Formula & Space group & Case & Theory & Result & measured \\
\hline
barium disulfide & C2/c, #15 & - & r2SCAN+rVV10 & crystallographic density D$_{x}$ 3.82 g/cm3; formation energy ΔE$_{cp}$ relative to the most competing phases 6 meV/atom; energy of cohesion 4.48 eV atom⁻¹ & density 3.84 g/cm³ (YbS2 type, single crystal, X-ray density, X-ray diffraction) \\
CeIr$_{3}$B$_{2}$ & P6/mmm, #191 & - & r2SCAN & crystallographic density D$_{x}$ 15.04 g/cm3; formation energy ΔE$_{cp}$ relative to the most competing phases 5 meV/atom; energy of cohesion 7.04 eV atom⁻¹; density of states at the Fermi level 0.37 per eV per atom & - \\
CsFeO$_{2}$ & Ima2, #46 & - & r2SCAN+U & crystallographic density D$_{x}$ 4.93 g/cm3; formation energy ΔE$_{cp}$ relative to the most competing phases -106 meV/atom & - \\
CoFe$_{5}$O$_{8}$ & P2/c, #13 & - & r2SCAN+U & crystallographic density D$_{x}$ 5.19 g/cm3; formation energy ΔE$_{cp}$ relative to the most competing phases -5 meV/atom & - \\
Mn$_{3}$O$_{2}$F$_{2}$ & C2, #5 & - & r2SCAN+U & crystallographic density D$_{x}$ 4.37 g/cm3 & - \\
LiLaSn & P6$_{3}$/mmc, #194 & - & r2SCAN & crystallographic density D$_{x}$ 5.42 g/cm3; formation energy ΔE$_{cp}$ relative to the most competing phases 42 meV/atom; energy of cohesion 3.67 eV atom⁻¹; density of states at the Fermi level 0.25 per eV per atom & - \\
Cs$_{2}$Tl$_{7}$I$_{9}$ & C2/m, #12 & - & PBE & crystallographic density D$_{x}$ 3.45 g/cm3; formation energy ΔE$_{cp}$ relative to the most competing phases 51 meV/atom; energy of cohesion 2.35 eV atom⁻¹ & - \\
CuS & I41/acd & no spin & PBE & crystallographic density D$_{x}$ 5.02 g/cm3; energy of cohesion 3.39 eV atom⁻¹; density of states at the Fermi level 0.42 per eV per atom & CuS (P63/mmc): cohesive energy 670.2 kJ/mol (298 K); CuS (covellite, P63/mmc): density 4.681 g/cm³ \\